We ran DFT-r2SCAN on LaTaIr [P4/nmm, #129] and found that its ΔEf is -0.59 eV/atom.
We ran DFT-r2SCAN on SrNi2Sn2 [P4/nmm] and found that its ΔEf is -0.40 eV/atom.
We ran r2SCAN+rVV10 on C5H4N2O5Sr [P21/c] and found that its ΔEf is -0.99 eV/atom.
We ran r2SCAN+U on SrLa7Mn8O24 [Pm-3m, #221] and found that its ΔEf is -2.94 eV/atom.